Formula	Space group	System	Functional	Electronic density of states near the Fermi level (within about 0.2 eV) [states/eV per atom]	E(ε) − E(0) [meV atom⁻¹]	Mean biaxial stress (tension positive) [GPa]
Zr2P2O	C2/m	-3% biaxial strain in the (100) plane	r2SCAN	0.148	25.61	-7.642